TiV2CrN4 (Imma), Imma order with 46% unlike pairs
functional: SOGGA
electronic density of states near the Fermi level (within about 0.4 eV): 0.681 states/eV per atom
spin polarization around the Fermi energy: 21.49 %
largest atomic spin magnetic moment: 2.008 μ_B

In<sub>3</sub>B<sub>3</sub>P<sub>2</sub>Sb<sub>3</sub>As (P1, triclinic)
functional: DFT (PBEsol)
electronic density of states near the Fermi level (within about 0.4 eV): 0.238 states/eV per atom

tetragonal LaRh₂Si₂ (I4/mmm, #139), on the lattice of URh2Si2
functional: DFT (PBEsol)
electronic density of states near the Fermi level (within about 0.4 eV): 0.490 states/eV per atom
highest Γ-point phonon frequency of the simulation cell: 426.7 cm-1

Sn<sub>2</sub>Au<sub>5</sub>Cu<sub>5</sub> (P2, monoclinic), external pressure of 2.5 GPa
functional: r2SCAN meta-GGA
electronic density of states near the Fermi level (within about 0.4 eV): 0.274 states/eV per atom

UCo2Si2 (Fmmm), +3% biaxial strain in the (001) plane
functional: optB86b-vdW+SOC
electronic density of states near the Fermi level (within about 0.4 eV): 1.619 states/eV per atom
largest atomic spin magnetic moment: 1.205 μ_B
maximum absolute site-resolved orbital moment m<sub>orb</sub>: 1.637 μ_B

Ag<sub>6</sub>TiZr<sub>2</sub>Hf<sub>3</sub> (Cmm2, orthorhombic)
functional: DFT (PBEsol)
electronic density of states near the Fermi level (within about 0.4 eV): 0.543 states/eV per atom

Pd<sub>7</sub>Ge<sub>4</sub> (Imm2, orthorhombic)
functional: BEEF-vdW
electronic density of states near the Fermi level (within about 0.4 eV): 0.341 states/eV per atom

ordered Sr<sub>0.5</sub>Ca<sub>0.5</sub>Pt<sub>3</sub>In<sub>2</sub> (P6/mmm, hexagonal)
functional: SCAN
remark: doubtful
electronic density of states near the Fermi level (within about 0.4 eV): 0.270 states/eV per atom